| Formula | Symmetry | Method | Remark | Result |
|---|---|---|---|---|
| Sr2Cu2ZrSe5 | C2/m | r2SCAN50 | - | calculated maximum bandgap in the neighbourhood of the Fermi energy 2.907 eV; calculated electronic gap between occupied and empty levels 2.907 eV |
| NaAcPo2 | R-3m | PET-MAD-S 1.6 (machine-learned potential) | without LO-TO splitting | highest phonon wavenumber at q = 0 (without LO–TO splitting) 116 cm^-1 |